Within DFT-r2SCAN, orthorhombic La$_3$CoSi$_2$ (Pnma) is found to have a calculated VBM–CBM gap of 0.0 eV. hexagonal Y(OH)3 (P63/m) was studied in DFT-HSE06, where its calculated VBM–CBM gap equals 5.6 eV.